First-principles data

| Crystal | Space group | Case | Theory | Remark | Result |
|---|---|---|---|---|---|
| HoCuAs2 | P4/nmm | (101) surface, 3.6 Å film | PBEsol | - | average nearest-neighbour interatomic distance 2.516 angstrom; height difference between the highest and lowest nuclei in the film 3.177 angstrom; minimum interatomic distance 2.354 angstrom |
| ordered Mg$_{0.5}$Hg$_{0.5}$S | Pna2$_{1}$, No. 33 | (100) slab, 14.2 Å film | HSE06 | - | average nearest-neighbour interatomic distance 2.432 angstrom; height difference between the highest and lowest nuclei in the film 12.28 angstrom; minimum interatomic distance 2.339 angstrom |
| Sb4STe5 | Cm | sheet, 2 layers | HSE06+D3 | - | average nearest-neighbour interatomic distance 2.852 angstrom; separation of the outermost nuclei along the surface normal 17.83 angstrom; average interlayer spacing 10.31 angstrom |
| Ba$_{2}$IrO$_{6}$ | Fm$\bar{3}$m, No. 225 | (110) slab, 11.4 Å film | r²SCAN | - | average nearest-neighbour interatomic distance 2.062 angstrom; height difference between the highest and lowest nuclei in the film 11.11 angstrom; minimum interatomic distance 1.809 angstrom |
| Hf6CuZn5 | Immm | (001) surface, 13.8 Å film | r²SCAN | - | average nearest-neighbour interatomic distance 2.799 angstrom; height difference between the highest and lowest nuclei in the film 11.78 angstrom; minimum interatomic distance 2.734 angstrom |
| Al$_{3}$HfPd$_{4}$ | R$\bar{3}$m, No. 166 | (11$\bar{2}$0) slab, 11.0 Å film | r²SCAN | - | average nearest-neighbour interatomic distance 2.617 angstrom; height difference between the highest and lowest nuclei in the film 9.083 angstrom; minimum interatomic distance 2.539 angstrom |
| CaClCs$_{2}$I$_{3}$ | Immm, No. 71 | (010) slab, 6.0 Å film | HSE06 | - | average nearest-neighbour interatomic distance 3.142 angstrom; height difference between the highest and lowest nuclei in the film 4.261 angstrom; minimum interatomic distance 2.706 angstrom |
| As$_{2}$BaHf | P6$_{3}$/mmc, No. 194 | (11$\bar{2}$0) slab, 10.0 Å film | r²SCAN | - | average nearest-neighbour interatomic distance 2.784 angstrom; height difference between the highest and lowest nuclei in the film 8.904 angstrom; minimum interatomic distance 2.569 angstrom |
| BaLa5Sb6 | C2/m | (010) surface, 13.9 Å film | r²SCAN | - | average nearest-neighbour interatomic distance 3.223 angstrom; height difference between the highest and lowest nuclei in the film 12.10 angstrom; minimum interatomic distance 3.143 angstrom |
| GePdTi | P$\bar{6}$m2, No. 187 | (11$\bar{2}$0) slab, 8.5 Å film | r²SCAN | - | average nearest-neighbour interatomic distance 2.565 angstrom; height difference between the highest and lowest nuclei in the film 6.615 angstrom; minimum interatomic distance 2.416 angstrom |
| ScGeSe3 | Cmc21 | sheet, 1 layer | r2SCAN+rVV10 | - | average nearest-neighbour interatomic distance 2.559 angstrom; separation of the outermost nuclei along the surface normal 6.383 angstrom; lattice constant a 3.763 angstrom; unit-cell edge length b 6.715 angstrom |
| Mg2Zn3S5 | Imm2 | (100) surface, 5.8 Å film | HSE06 | - | average nearest-neighbour interatomic distance 2.311 angstrom; height difference between the highest and lowest nuclei in the film 4.144 angstrom; minimum interatomic distance 2.256 angstrom |
| Se$_{8}$SnV$_{2}$Zr | C2, No. 5 | two-dimensional crystal, 1 layer | r2SCAN+D3(BJ) | - | average nearest-neighbour interatomic distance 2.540 angstrom; separation of the outermost nuclei along the surface normal 3.175 angstrom; lattice constant a 6.219 angstrom; unit-cell edge length b 7.364 angstrom |
| BiZr | P4/nmm, No. 129 | (100) slab, 11.9 Å film | r²SCAN | - | average nearest-neighbour interatomic distance 2.945 angstrom; height difference between the highest and lowest nuclei in the film 10.65 angstrom; minimum interatomic distance 2.853 angstrom |
| Ir3Co | I4/mmm | (100) surface, 7.5 Å film | r²SCAN | - | average nearest-neighbour interatomic distance 2.592 angstrom; height difference between the highest and lowest nuclei in the film 5.621 angstrom; minimum interatomic distance 2.577 angstrom |
| Sn2PtSe6 | P-31m | sheet, 4 layers | r2SCAN+rVV10 | - | average nearest-neighbour interatomic distance 2.557 angstrom; separation of the outermost nuclei along the surface normal 21.36 angstrom; average interlayer spacing 6.127 angstrom |
| Cu$_{2}$Sb$_{3}$ | R$\bar{3}$c, No. 167 | (11$\bar{2}$0) slab, 14.0 Å film | PBEsol | - | average nearest-neighbour interatomic distance 2.536 angstrom; height difference between the highest and lowest nuclei in the film 12.45 angstrom; minimum interatomic distance 2.410 angstrom |
| PbSn4Se5 | C2/m | (100) surface, 18.3 Å film | r²SCAN | doubtful: the cells may differ in a second way, such as a distortion that only some of them made, so their differences needn't come from the stated change | average nearest-neighbour interatomic distance 2.853 angstrom; height difference between the highest and lowest nuclei in the film 17.33 angstrom; minimum interatomic distance 2.726 angstrom |
| Cs3Te2Se2 | P-1 | (110) surface, 4.4 Å film | PBEsol | - | average nearest-neighbour interatomic distance 2.968 angstrom; height difference between the highest and lowest nuclei in the film 2.249 angstrom; minimum interatomic distance 2.345 angstrom |
| Al$_{2}$NiRu$_{2}$ | I4mm, No. 107 | (110) slab, 4.2 Å film | r²SCAN | - | average nearest-neighbour interatomic distance 2.442 angstrom; height difference between the highest and lowest nuclei in the film 2.181 angstrom; minimum interatomic distance 2.369 angstrom |
| SrCuBi | R3m | (11-20) surface, 9.1 Å film | r²SCAN | - | average nearest-neighbour interatomic distance 2.789 angstrom; height difference between the highest and lowest nuclei in the film 7.307 angstrom; minimum interatomic distance 2.551 angstrom |
| Be$_{2}$MgN$_{2}$ | P$\bar{3}$m1, No. 164 | (10$\bar{1}$1) slab, 13.6 Å film | HSE06 | - | average nearest-neighbour interatomic distance 1.825 angstrom; height difference between the highest and lowest nuclei in the film 12.21 angstrom; minimum interatomic distance 1.679 angstrom |
| MnCo4Ni8 | C2/m | (100) surface, 7.8 Å film | r²SCAN | - | average nearest-neighbour interatomic distance 2.399 angstrom; height difference between the highest and lowest nuclei in the film 7.301 angstrom; minimum interatomic distance 2.353 angstrom |
| AgS$_{6}$Ti$_{3}$ | R$\bar{3}$, No. 148 | (11$\bar{2}$0) slab, 8.8 Å film | r²SCAN | - | average nearest-neighbour interatomic distance 2.367 angstrom; height difference between the highest and lowest nuclei in the film 8.457 angstrom; minimum interatomic distance 2.285 angstrom |